DFT results

When a Cd atom occupying an Al lattice site in cubic AlSb is calculated with r2SCAN+rVV10, the unpaired electrons (charge 0) is 1 and the unpaired electrons (charge -1) is 0.0.